Computed values

Within DFT-HSE06, a Co(Zr) center in monoclinic ZrO2 (P21/c, No. 14) (-2 charge state, S = 3/2, symmetry close to C1) is found to have a net spin on all the Co atoms of 2.77 electrons, a net spin on all the O atoms of 0.21 electrons and a net spin on all the Zr atoms of 0.02 electrons.